Computed values

Al2InScN4 [Ama2] was studied in PET-OMat-S (machine-learned potential), where its transverse speed of sound in a polycrystal equals 4.139 km/s and its elastic Debye temperature equals 586.8 K.
Within PET-MAD-S 1.6 (machine-learned potential), GaIn4P3Sb2 [R3m] (biaxial ε∥ = +1.5%, (0001) plane) is found to have a volume of 28.7 Å³ per atom.